Calculated properties

At the DFT-r2SCAN level, monoclinic CdAl4SbP3Se in Pm, No. 6 (remark: doubtful) shows an electron effective mass m* of 0.37 mₑ.